DFT results

| compound | case | functional | interatomic distance r(Si-O) for the bond to the departing group [Å] | magnitude of the unstable-mode frequency [1/cm] |
|---|---|---|---|---|
| third transition state in the aqueous cleavage of the Si-O bond of Si(C2H5)(OH)2-OSiH3 (a cluster model of a low-k film or a silane's monolayer) by HF | 3 further explicit waters, etchant at 1 mol/L, associative path; at this point: Si-O breaks | B3LYP-D4/C-PCM | 2.333 | 117 |